Calculated properties

1. amorphous phase of In-Ga-Zn-O with 2:1:3 cation stoichiometry, Zn atom (with a share of the trapped electrons; neighbours O at 1.93, 2.03 and 2.17 Å; nearest metal Zn at 2.41 Å; 2.7 Å from the defect) at interstitial H (charge -1; as a hydroxyl; nearest metals Zn at 2.3 Å, Zn at 2.4 Å, Zn at 2.5 Å, In at 2.5 Å and Zn at 2.7 Å): r2SCAN (remark: not checked against measurements; a learned potential made the glass; it may ionize in a larger cell; metals trap two of the electrons, and in HSE06 such forms are almost never as stable as charge +1; includes a lasting rearrangement of the glass; without the cell's charged background, about 0.2 eV higher per unit of positive charge; with the core hole its sign may differ) initial-state Zn 1s binding-energy shift (relative to its element's mean in the defect-free film) 0.74 eV, initial-state Zn 1s binding-energy shift (relative to the same atom without the defect) 0.45 eV
2. amorphous phase of In-Ga-Zn-O with 3:1:2 cation stoichiometry, Zn atom (bonded to 4 O; 3.76 Å from the defect) at an O vacancy (charge +2; the missing O was bonded to 1 In, 1 Ga and 2 Zn; nearest metals Zn at 2.0 Å, Zn at 2.3 Å, In at 2.6 Å, Ga at 2.6 Å and In at 3.3 Å): r2SCAN (remark: not checked against measurements; a learned potential made the glass; without the cell's charged background, about 0.2 eV higher per unit of positive charge; with the core hole its sign may differ) initial-state Zn 1s binding-energy shift (relative to its element's mean in the defect-free film) 0.11 eV, initial-state Zn 1s binding-energy shift (relative to the same atom without the defect) 0.09 eV
3. amorphous In-Ga-Zn oxide (In:Ga:Zn = 3:1:1), Zn atom (neighbours O at 1.91, 1.92, 1.98 and 2.07 Å; nearest metal Zn at 2.98 Å), defect-free, quenched sample 1: r2SCAN (remark: not checked against measurements; a learned potential made the glass) initial-state Zn 1s binding-energy shift (relative to its element's mean in the defect-free film) -0.14 eV
4. non-crystalline InGaZnO₄, Zn atom (bonded to 5 O; to 4 O without the defect; 3.70 Å from the defect) at interstitial H (charge -1; as H on metal; nearest metals In at 1.9 Å, Zn at 2.1 Å, Ga at 2.1 Å, Zn at 2.3 Å and In at 3.1 Å): r2SCAN (remark: not checked against measurements; a learned potential made the glass; usually not the lowest form at this charge; without the cell's charged background, about 0.2 eV higher per unit of positive charge; with the core hole its sign may differ) initial-state Zn 1s binding-energy shift (relative to its element's mean in the defect-free film) -0.21 eV, initial-state Zn 1s binding-energy shift (relative to the same atom without the defect) 0.03 eV
5. a-In-Zn-O (cation ratio In:Zn = 1:3), Zn atom (bonded to 4 O; 2.43 Å from the defect) at an O vacancy (charge +2; the missing O was bonded to 1 In and 3 Zn; nearest metals Zn at 2.1 Å, In at 2.2 Å, Zn at 2.3 Å, Zn at 2.4 Å and In at 3.4 Å): r2SCAN (remark: not checked against measurements; a learned potential made the glass; includes a lasting rearrangement of the glass; without the cell's charged background, about 0.2 eV higher per unit of positive charge; with the core hole its sign may differ) initial-state Zn 1s binding-energy shift (relative to its element's mean in the defect-free film) 0.29 eV, initial-state Zn 1s binding-energy shift (relative to the same atom without the defect) 0.42 eV
6. amorphous In-Ga-Zn oxide (In:Ga:Zn = 5:1:6), Zn atom (bonded to 4 O; 3.14 Å from the defect) at an O vacancy holding two H (charge 0; as two H on metals; the missing O was bonded to 2 In and 1 Ga; nearest metals Ga at 1.8 Å, In at 2.1 Å, Zn at 3.0 Å, In at 3.2 Å and Zn at 3.4 Å): r2SCAN (remark: not checked against measurements; a learned potential made the glass; includes a lasting rearrangement of the glass; with the core hole its sign may differ) initial-state Zn 1s binding-energy shift (relative to its element's mean in the defect-free film) 0.28 eV, initial-state Zn 1s binding-energy shift (relative to the same atom without the defect) -0.07 eV
7. amorphous In-Zn oxide (In:Zn = 1:1), Zn atom (bonded to 4 O; 3.92 Å from the defect) at interstitial H (charge -1; as a hydroxyl; nearest metals In at 2.3 Å, In at 2.7 Å, Zn at 2.8 Å, In at 2.8 Å and Zn at 3.0 Å): r2SCAN (remark: not checked against measurements; a learned potential made the glass; it may ionize in a larger cell; metals trap two of the electrons, and in HSE06 such forms are almost never as stable as charge +1; includes a lasting rearrangement of the glass; without the cell's charged background, about 0.2 eV higher per unit of positive charge; with the core hole its sign may differ) initial-state Zn 1s binding-energy shift (relative to its element's mean in the defect-free film) 0.41 eV, initial-state Zn 1s binding-energy shift (relative to the same atom without the defect) 0.07 eV
8. amorphous In-Ga-Zn oxide (In:Ga:Zn = 1:1:2), Zn atom (bonded to 4 O; to 3 O without the defect; 2.80 Å from the defect) at interstitial H (charge -1; as a hydroxyl; nearest metals Zn at 2.4 Å, Zn at 2.5 Å, In at 2.7 Å, Zn at 2.8 Å and Zn at 3.3 Å): r2SCAN (remark: not checked against measurements; a learned potential made the glass; metals trap two of the electrons, and in HSE06 such forms are almost never as stable as charge +1; includes a lasting rearrangement of the glass; without the cell's charged background, about 0.2 eV higher per unit of positive charge; with the core hole its sign may differ) initial-state Zn 1s binding-energy shift (relative to its element's mean in the defect-free film) 0.08 eV, initial-state Zn 1s binding-energy shift (relative to the same atom without the defect) -0.78 eV
9. a-In-Zn-O (cation ratio In:Zn = 1:2), Zn atom (bonded to 5 O; 2.45 Å from the defect) at interstitial H (charge -1; as a hydroxyl; nearest metals Zn at 2.4 Å, Zn at 2.5 Å, In at 2.6 Å, In at 2.6 Å and In at 2.8 Å): r2SCAN (remark: not checked against measurements; a learned potential made the glass; it may ionize in a larger cell; metals trap two of the electrons, and in HSE06 such forms are almost never as stable as charge +1; includes a lasting rearrangement of the glass; without the cell's charged background, about 0.2 eV higher per unit of positive charge; with the core hole its sign may differ) initial-state Zn 1s binding-energy shift (relative to its element's mean in the defect-free film) -0.26 eV, initial-state Zn 1s binding-energy shift (relative to the same atom without the defect) 0.09 eV
10. amorphous phase of In-Ga-Zn-O with 5:1:3 cation stoichiometry, Zn atom (bonded to 5 O; 2.35 Å from the defect) at interstitial H (charge -1; as a hydroxyl; nearest metals Zn at 2.4 Å, In at 2.5 Å, In at 2.6 Å, In at 2.9 Å and In at 3.1 Å): r2SCAN (remark: not checked against measurements; a learned potential made the glass; it may ionize in a larger cell; metals trap two of the electrons, and in HSE06 such forms are almost never as stable as charge +1; includes a lasting rearrangement of the glass; without the cell's charged background, about 0.2 eV higher per unit of positive charge; with the core hole its sign may differ) initial-state Zn 1s binding-energy shift (relative to its element's mean in the defect-free film) 0.06 eV, initial-state Zn 1s binding-energy shift (relative to the same atom without the defect) 0.25 eV
11. a-Ga-Zn-O (cation ratio Ga:Zn = 1:5), Zn atom (bonded to 3 O; 3.73 Å from the defect) at an O vacancy (charge 0; the missing O was bonded to 4 Zn; nearest metals Zn at 1.4 Å, Zn at 1.9 Å, Zn at 1.9 Å, Ga at 3.3 Å and Zn at 3.5 Å): r2SCAN (remark: not checked against measurements; a learned potential made the glass; with the core hole its sign may differ) initial-state Zn 1s binding-energy shift (relative to its element's mean in the defect-free film) 0.88 eV, initial-state Zn 1s binding-energy shift (relative to the same atom without the defect) -0.14 eV
12. a-Ga-Zn-O (cation ratio Ga:Zn = 1:1), Zn atom (neighbours O at 1.94, 1.98 and 2.01 Å; H at 1.70 Å; nearest metal Ga at 2.81 Å; 1.7 Å from the defect) at an O vacancy holding two H (charge 0; as two H on metals; the missing O was bonded to 2 Ga and 1 Zn; nearest metals Ga at 1.8 Å, Zn at 1.9 Å, Ga at 2.2 Å, Zn at 3.2 Å and Ga at 3.2 Å): r2SCAN (remark: not checked against measurements; a learned potential made the glass; with the core hole its sign may differ) initial-state Zn 1s binding-energy shift (relative to its element's mean in the defect-free film) 0.33 eV, initial-state Zn 1s binding-energy shift (relative to the same atom without the defect) -0.22 eV
13. amorphous phase of In-Ga-Zn-O with 10:1:1 cation stoichiometry, Zn atom (neighbours O at 1.89, 1.93, 1.95 and 2.24 Å; nearest metal In at 2.99 Å), pristine structure from quench run 2: r2SCAN (remark: not checked against measurements; a learned potential made the glass) initial-state Zn 1s binding-energy shift (relative to its element's mean in the defect-free film) 0.18 eV
14. amorphous phase of In-Ga-Zn-O with 1:3:2 cation stoichiometry, Zn atom (bonded to 4 O; 2.56 Å from the defect) at interstitial H (charge -1; as a hydroxyl; nearest metals Zn at 2.6 Å, Ga at 2.6 Å, Ga at 2.7 Å, In at 3.3 Å and In at 3.3 Å): r2SCAN (remark: not checked against measurements; a learned potential made the glass; metals trap two of the electrons, and in HSE06 such forms are almost never as stable as charge +1; without the cell's charged background, about 0.2 eV higher per unit of positive charge; with the core hole its sign may differ) initial-state Zn 1s binding-energy shift (relative to its element's mean in the defect-free film) 0.28 eV, initial-state Zn 1s binding-energy shift (relative to the same atom without the defect) 0.25 eV
15. a-In-Zn-O (cation ratio In:Zn = 2:1), Zn atom (bonded to 4 O; 1.87 Å from the defect) at an O vacancy (charge +2; the missing O was bonded to 3 In and 1 Zn; nearest metals Zn at 1.9 Å, In at 2.1 Å, In at 2.4 Å, In at 2.9 Å and In at 3.3 Å): r2SCAN (remark: not checked against measurements; a learned potential made the glass; includes a lasting rearrangement of the glass; without the cell's charged background, about 0.2 eV higher per unit of positive charge; with the core hole its sign may differ) initial-state Zn 1s binding-energy shift (relative to its element's mean in the defect-free film) 0.08 eV, initial-state Zn 1s binding-energy shift (relative to the same atom without the defect) -0.09 eV
16. amorphous phase of In-Ga-Zn-O with 1:3:6 cation stoichiometry, Zn atom (bonded to 5 O; 3.62 Å from the defect) at an O vacancy holding one H (charge +1; as H on metal; the missing O was bonded to 1 Ga and 2 Zn; nearest metals Ga at 1.8 Å, Zn at 1.9 Å, Zn at 2.3 Å, Zn at 2.6 Å and Ga at 3.3 Å): r2SCAN (remark: not checked against measurements; a learned potential made the glass; without the cell's charged background, about 0.2 eV higher per unit of positive charge; with the core hole its sign may differ) initial-state Zn 1s binding-energy shift (relative to its element's mean in the defect-free film) -0.24 eV, initial-state Zn 1s binding-energy shift (relative to the same atom without the defect) 0.05 eV